| Formula | Space group | Method | Electronic density of states near the Fermi level (within about 0.2 eV) [states/eV per atom] |
|---|---|---|---|
| divanadium nitride | P42/mnm | WC | 0.887 |